Calculated properties

crystal & symmetry & case & functional & remark & theoretical band gap [eV] & lab value \\
\hline
ordered GaAs$_{0.25}$Sb$_{0.75}$ & Cm & at p = 1 GPa & r²SCAN & doubtful: the gap is so narrow that the bands may be crossed or inverted & 0.13 & GaAs0.25Sb0.75 (alloy, F-43m) at ambient pressure: band gap = 0.68 eV (polycrystal, 300 K, optical) \\
FeCoPdNi & Pmmm & +3% uniaxial strain along [010] & GGA-PBEsol & - & 0.00 & - \\
O5 Sb1 Ta1 & Pm & - & HSE06@PBE & - & 3.04 & - \\
orthorhombic PVO$_{4}$ & Cmcm & ε_[100] = -2.4%, uniaxial & r²SCAN & not the ground state & 0.62 & - \\